Simulation summary

At the HSE06 ΔSCF on r2SCAN+rVV10 geometries level, a Cl atom (bonded to Hf of the surface) of intact adsorbed SiMe2Cl2 on OH-terminated m-HfO2(-111) (terminal OH: 2.3 nm⁻², bridging OH: 2.3 nm⁻²) (coverage 0.76 per nm²) (remark: its lab check passed, but had no case like this; partly dissociated, with a bond stretched by over 18%; at best metastable, as a reacted form is lower) shows a core-level Cl 2p3/2 binding energy (from the vacuum level of the adsorbate-free surface, calibrated to one measured line) of 203.16 eV.